Crystal  Space group  Case  Functional  Remark  ΔE$_f$ [eV atom⁻¹]
RbGeCl3  R-3  -  mBEEF  doubtful: it includes the strain energy of another functional's geometry  -1.48
Ba$_2$SrAu  Pmmn, no. 59  -  SG4  doubtful: it includes the strain energy of another functional's geometry  -0.29
K$_3$MoTe$_4$  I-43m, no. 217  -  r2SCAN  -  -0.76
TlCaSbBr$_6$  P312, no. 149  -  HSE06  -  -1.30
ordered Rb$_{0.5}$K$_{0.5}$CuH$_2$  F-43m, no. 216  -  PBEsol  -  -0.12
MgLaPtIn$_3$  Pmma, no. 51  -  MACE-MPA-0 (machine-learned potential)  -  -0.60
NaSrLaBr$_6$  P3, no. 143  -  vdW-DF2  doubtful: it includes the strain energy of another functional's geometry  -2.29
W2NbSe4Te2  P3m1  -  mBEEF  doubtful: it includes the strain energy of another functional's geometry  -0.41
CuNi$_5$Al$_2$  I4/mmm, no. 139  -  LDA  -  -0.46
Ga2SSeTe  Cm  -  LDA  -  -0.48
NbRe$_3$Se$_6$Te$_2$  P3m1, no. 156  -  OFR2  doubtful: it includes the strain energy of another functional's geometry  -0.26
Sc2Ti2CrAl3  I-4m2  -  LDA  doubtful: it includes the strain energy of another functional's geometry  -0.26
ordered Cu$_2$GeSe$_{1.5}$S$_{1.5}$  Pmm2, no. 25  Pmm2 atomic arrangement with 50% mixed pairs  HSE06  doubtful: it includes the strain energy of another functional's geometry  -0.27
NaIn$_3$Sb$_2$Te$_2$  P-4m2, no. 115  -  LDA  doubtful: it includes the strain energy of another functional's geometry  -0.28
HfTiRhAg$_3$  P4mm, no. 99  -  r2SCAN  -  -0.24
Nb$_6$MoRu  I4/mmm, no. 139  -  PBEsol  -  -0.15